orthorhombic Pb2CdS2Se (No. 44), +0.75% shear strain between [001] and [100] / evGW0@r2SCAN / computed E_gap: 1.14 eV
orthorhombic TlInF2 (No. 38) / DFT (PBEsol) (remark: without LO-TO splitting) / highest phonon wavenumber at q = 0 (without LO–TO splitting): 262 1/cm
tetragonal LaLuAl2O6 (No. 123) / HSE06+BSE / 589 nm refractive index with excitonic contributions included: 2.171
monoclinic ordered Al0.25In0.75S (No. 12), Cm order with 50% unlike pairs / DFT (PBEsol) / ρ: 4.605 g/cm3 / mean nearest-neighbour (NN) spacing: 2.410 Å / a: 8.905 Å / length of lattice vector b: 7.750 Å / c-axis length: 11.34 Å / cell angle beta (conventional cell): 113.0 deg
PbAg2AlSe4 (I222) / r2SCAN meta-GGA / computed E_gap: 0.00 eV
orthorhombic CuInSbSe4 (No. 74) / r2SCAN meta-GGA / θD from elastic constants: 224.6 K
rhombohedral Ga3AlN3P (No. 160), Cm order with 50% unlike pairs / DFT (PBEsol) / computed E_gap: 0.20 eV
monoclinic Pb2MgZnS4 (No. 6), on the lattice of Pb2MgZnSe4 / r2SCAN meta-GGA (remark: doubtful: a control may not isolate what it is meant to, or may not be quite as described) / hole effective mass (harmonic mean over directions): 1.335 m0
monoclinic C6H5FN2S2 (No. 14) / HSE06+D3 / mean first-shell distance at the S site: 1.687 Å
tetragonal CaRhCoP2 (No. 119), +0.75% biaxial strain in the (100) plane / DFT (PBEsol) / mean atomic volume: 14.6 Å^3/atom
rhombohedral ScAuSe2 (No. 166) / DFT (PBEsol) / E_form: -0.82 eV atom⁻¹
Ti6SiC2F6 (P-31m) / r2SCAN+rVV10 / computed E_gap: 0.00 eV